Simulation summary

Q: What does optB88-vdW on rev-vdW-DF2 geometries give for an ordered monolayer of the alkyne C14H26 (R-C≡CH → RCC* + ½ H2, R = dodecyl) on adsorbate-free Ni(111) surface (5.5 × 10¹⁴ molecules/cm², 2 per cell) (remark: not checked against measurements; uncertain by about 0.2 μB)?
A: The spin moment of the ferromagnetic slab after coating minus that before is -1.2 μB per molecule.